At the r²SCAN level, the Σ9 (221)[1-10] symmetric tilt CSL boundary in a bicrystal of CsCl-type NiAl with oxygen in interstitial boundary sites (1.35 solute atoms per nm²) (remark: not checked against measurements; a lower structure may exist) shows a most-stable-site segregation energy, bulk NiAl same-site reference, negative when bound of -2.00 eV.